Compound; Space group; Case; Functional; Remark; Result; experiment
2H-MoTe2; P63/mmc, no. 194; +0.75% uniaxial strain along [1-100]; DFT-HSE06; -; calculated band gap 1.10 eV; unstrained MoTe2 (P63/mmc): band gap = 1.0 eV (indirect, bulk)
HfAgKF6; P312, no. 149; -; DFT (LDA); -; lowest optical phonon at the zone centre (negative if imaginary) -26.64 cm⁻¹; -
Al2Ru3W; P4/mmm, no. 123; -; DFT-PBEsol; -; volume 13.7 Å³ per atom; -
Ga6Ir2CeLa; Amm2, no. 38; +1% biaxial strain in the (001) plane; DFT-r2SCAN; -; "lattice constant a 6.131 Å; lattice constant b 6.134 Å; lattice constant c 10.43 Å; density 9.162 g/cm³; mean distance to the nearest neighbour 2.597 Å; shortest distance from La to its first shell of neighbours 3.218 Å"; -
Sc4AsSe3; Cmmm, no. 65; -; PET-OMat-S (machine-learned potential); -; "shear modulus (Hill average) 40.34 GPa; Young's modulus (Hill average) 103.1 GPa; Poisson's ratio (Hill average) 0.277; longitudinal speed of sound in a polycrystal 5.153 km/s; transverse speed of sound in a polycrystal 2.860 km/s; elastic Debye temperature 345.5 K"; -
CdGePAs; R3m; -; DFT-PBEsol; -; volume 24.2 Å³ per atom; -
orthorhombic BeSiN2; Pna21; -1.6% biaxial strain in the (001) plane; evGW0@r2SCAN; doubtful: the result may have an error that comes from the set-up or the analysis; calculated band gap 6.72 eV; -
AuMgSrSi2; I-4m2, no. 119; -; DFT-r2SCAN; -; resistivity times mean free path, ρλ (along c) 21.70 10⁻¹⁶ Ω m²; -